monoclinic hafnium oxide [P2_1/c], complex formed by carbon incorporated on the oxygen sublattice and an interstitial hydrogen atom by r2SCAN meta-GGA (remark: C_O–H_i(+5) may not be converged) -> metastable charge-state transition level (5+/6+) referenced to the VBM -0.14 eV, metastable charge-state transition level (4+/5+) referenced to the VBM 1.59 eV
α-Al2O3 [R-3c], Ga on Al's site next to interstitial Cu by r2SCAN meta-GGA -> metastable charge-state transition level (0/+) referenced to the VBM 5.65 eV
alpha-quartz SiO2 [P3221], As on Si's site next to a vacancy of Si by HSE06 hybrid DFT (remark: As_Si–v_Si(-1) has rearranged away from the named sites; the host may rearrange around As_Si–v_Si(-1)) -> metastable charge-state transition level (2−/−) referenced to the VBM 5.26 eV, metastable charge-state transition level (2−/−) under the CBM 2.52 eV
monoclinic zirconia [P2_1/c], complex formed by chlorine incorporated on the oxygen sublattice and a native oxygen interstitial by HSE06 hybrid DFT (remark: Cl_O–O_i(0) has rearranged away from the named sites) -> metastable charge-state transition level (0/+) referenced to the VBM 2.48 eV, metastable donor ionization energy (0/+) 2.73 eV, metastable acceptor ionization energy (−/0) 1.76 eV, metastable charge-state transition level (−/0) under the CBM 3.45 eV